DFT results

With r2SCAN+rVV10, we obtain for Cl8Mn3 (No. 12) a density of 2.97 g/cm³, a cohesive energy of 3.36 eV/atom and a states at Fermi level of 0.149 per eV per atom.